Simulation summary

Q: What does binary-encounter-Bethe (BEB) theory on Hartree-Fock orbitals with an ωB97M-V threshold give for gaseous TiCl3(NH2) (name: amidotrichlorotitanium) (remark: not checked against measurements; Hartree-Fock's electronic state may differ from DFT's)?
A: The total electron-impact ionization cross section at 100 eV is 13.9 Å², the total electron-impact ionization cross section at 200 eV is 11.1 Å², the total electron-impact ionization cross section at 500 eV is 6.49 Å² and the total electron-impact ionization cross section at 1000 eV is 3.94 Å².

Q: What does non-spin-polarized r²SCAN+rVV10//rev-vdW-DF2 in VASP give for the reaction Ir(EtCp)* → Ir* + (EtCp)* on IrAl(110) (remark: the same calculation in rev-vdW-DF2 missed its lab check; these minima needn't be the lowest)?
A: The forward barrier from the local minimum just before the transition state is 0.939 eV and the reverse barrier from the local minimum just after the transition state is 0.081 eV.

Q: What does ωB97M-V//PBE0-D3(BJ) give for the gas-phase reaction NbF5 + H2O → NbF4(OH) + HF (remark: not checked against measurements; the saddle lies below the separated products; the barrier from the reactants' complex may be much higher)?
A: The activation enthalpy at 298 K (one step, from separated reactants) is 9.0 kJ/mol, the Gibbs energy of activation at 298 K and 1 bar (one step, from separated reactants) is 52 kJ/mol, the Gibbs energy of activation at 500 K and 1 bar (one step, from separated reactants) is 81 kJ/mol and the Gibbs energy of activation at 700 K and 1 bar (one step, from separated reactants) is 110 kJ/mol.

Task: estimate the rev-vdW-DF2//r²SCAN+rVV10 result for the reaction ZnI2* → Zn vacancy + ZnI2(g) at a top Zn atom (originally bonded to 4 F and 1 O) on F-terminated wurtzite ZnO(10-10) with 11.9 F/nm² (periodic surface cell, 1.34 nm² in area) (remark: not checked against measurements; a state may be metastable; the surface is metastable, as it has a lower form).
Answer: desorption energy of the etch product 1.91 eV